Simulation summary

[PET-OMAD-S (machine-learned potential)] MgPtCuGa (F-43m): E_form = -0.46 eV per atom
[PBEsol] Sc₄HgAs₄Se (R3m, rhombohedral), ε_[112̄0] = -1.5%, uniaxial (remark: without LO-TO splitting): highest optical phonon frequency at Γ = 297 cm⁻¹
[HSE06] ZrTiGe2Si2 (C2/m): calculated band gap Eg = 0.00 eV
[r²SCAN] GaB₄P₄Sb (Imm2, orthorhombic): compression modulus = 132 GPa
[TM] SnPb₅S₅Te (P3m1, trigonal): E_form = -0.48 eV per atom
[GFN1-xTB (tight binding)] Ag₂BrCl (Cmmm, orthorhombic) (remark: doubtful: it relaxed to a cell whose proportions differ from the given one's by over 8%): energy of mixing ΔE_mix (reference states: AgCl and AgBr, both in space group P42/mnm) = -10.55 meV atom⁻¹
[WC] WNb₅ (Cmmm, orthorhombic): calculated band gap Eg = 0.00 eV
[HSEsol] ZnCoRe₂ (P4mm, tetragonal): density of electronic states g(E) within roughly 0.2 eV on either side of the Fermi level = 0.363 states/eV per atom, spin polarisation in the vicinity of the Fermi level = 16.21 %, highest spin magnetic moment among all atomic sites = 1.937 Bohr magnetons
[MS0] SnCoF₆ (R3̄, rhombohedral): highest spin magnetic moment among all atomic sites = 2.789 Bohr magnetons
[HISS] AgAu₅ (P6̄m2, hexagonal): calculated band gap Eg = 0.00 eV
[HSE06] Na3MoO3F3 (R3), -1.5% biaxial strain in the (0001) plane: calculated Eg^dir = 5.784 eV
[PET-OMat-S+D3(BJ) (machine-learned potential)] 3R-MoS2 (R3m), +2.4% shear strain between [1-100] and [0001]: ΔE vs. the undeformed cell = 0.473 meV atom⁻¹, shear stress = 0.370 GPa
[LDA] BiHgLaO (P4/nmm, tetragonal): density of electronic states g(E) within roughly 0.2 eV on either side of the Fermi level = 0.262 states/eV per atom
[HSE06] In₂ScLaO₆ (R3̄, rhombohedral): electron band mass = 0.41 m0
[rev-vdW-DF2] Co2GaGe (Fm-3m), +4.5% biaxial strain in the (001) plane, other dimensions held: density of electronic states g(E) within roughly 0.2 eV on either side of the Fermi level = 0.477 states/eV per atom, mean Fermi velocity ⟨vF⟩ = 4.186 10⁵ m/s, spin polarisation in the vicinity of the Fermi level = 26.33 %, highest spin magnetic moment among all atomic sites = 0.671 Bohr magnetons, ΔE vs. the undeformed cell = 50.02 meV atom⁻¹, mean in-plane stress (negative in compression) = 13.53 GPa
[SevenNet-l3i5 (machine-learned potential)] In₂TiY₂ (Immm, orthorhombic): compression modulus = 63 GPa
[HSEsol] FePt2Ni (P4/mmm), -1.5% uniaxial strain along [001]: magnetization M = 1.42 μ_B/atom
[PBEsol] Al₅Ga₂N₇ (R3m, rhombohedral) (remark: without LO-TO splitting): highest optical phonon frequency at Γ = 848 cm⁻¹
[GFN1-xTB (tight binding)] Al₃InP₂As₂ (R3m, rhombohedral), under biaxial strain of +2% in the (0001) plane, other dimensions fixed: ΔE vs. the undeformed cell = 8.293 meV atom⁻¹, mean in-plane stress (negative in compression) = 2.813 GPa
[PET-OMat-S (machine-learned potential)] InCuNiRh (F4̄3m, cubic): compression modulus = 155 GPa
[CHGNet 0.3.0 (machine-learned potential)] Pb₃ZrSr₄O₁₂ (P1̄, triclinic), under biaxial strain of +1.6% in the (010) plane, other dimensions fixed: ΔE vs. the undeformed cell = 4.742 meV atom⁻¹, mean in-plane stress (negative in compression) = 3.025 GPa
[HSE06] KLi2As (R-3m): electron band mass = 0.23 m0
[AM05] ZnMg₃Se₄ (P4/mmm, tetragonal): atomic volume = 20.2 Å3/atom
[LDA] CuCsSe (Cmcm, orthorhombic), ε_[100] = -1.2%, uniaxial: ΔE vs. the undeformed cell = 0.330 meV atom⁻¹, σ (uniaxial, tension positive) = -0.260 GPa